{"formula": "Cu2 Hf3 Ir3 Sb3 Sc2 Sn2", "sg": "R3m", "xc": "DD-r2SCANH with spin-orbit coupling", "excess of the least direct gap over the band gap by DD-r2SCANH [eV]": 0.36}
{"formula": "Be3 Te4 Zn1", "sg": "I-42m", "xc": "DD-r2SCANH with spin-orbit coupling", "excess of the least direct gap over the band gap by DD-r2SCANH [eV]": 0.00}
{"formula": "Ag1 Ga1 S5 Zn3", "sg": "P1", "xc": "DD-r2SCANH with spin-orbit coupling", "excess of the least direct gap over the band gap by DD-r2SCANH [eV]": 0.00}
{"formula": "Co1 Os1 P7 Si1", "sg": "Pc", "xc": "DD-r2SCANH with spin-orbit coupling", "excess of the least direct gap over the band gap by DD-r2SCANH [eV]": 0.05}
{"formula": "Lu2HfO4Se", "sg": "R-3m", "xc": "DD-r2SCANH with spin-orbit coupling", "excess of the least direct gap over the band gap by DD-r2SCANH [eV]": 0.00}
{"formula": "Be1 Li1 O4 V1", "sg": "I-4", "xc": "DD-r2SCANH", "excess of the least direct gap over the band gap by DD-r2SCANH [eV]": 0.07}
{"formula": "Pb2 Ra1 Se2 Te1", "sg": "Cmcm", "xc": "DD-r2SCANH with spin-orbit coupling", "excess of the least direct gap over the band gap by DD-r2SCANH [eV]": 0.45}
{"formula": "Cu1 P3 Si4", "sg": "Cm", "xc": "DD-r2SCANH with spin-orbit coupling", "excess of the least direct gap over the band gap by DD-r2SCANH [eV]": 0.04}
{"formula": "dysprosium oxide", "sg": "Pbcn", "xc": "DD-r2SCANH", "remark": "4f levels left out", "excess of the least direct gap over the band gap by DD-r2SCANH [eV]": 0.00}
{"formula": "Cs1 Lu1 O8 W2", "sg": "P-3m1", "xc": "DD-r2SCANH with spin-orbit coupling", "excess of the least direct gap over the band gap by DD-r2SCANH [eV]": 0.11}
{"formula": "MgCdGe2AsP3", "sg": "P1", "xc": "DD-r2SCANH with spin-orbit coupling", "excess of the least direct gap over the band gap by DD-r2SCANH [eV]": 0.00}
{"formula": "ordered In0.25Al0.75Sb", "sg": "I-42m", "xc": "DD-r2SCANH with spin-orbit coupling", "excess of the least direct gap over the band gap by DD-r2SCANH [eV]": 0.19}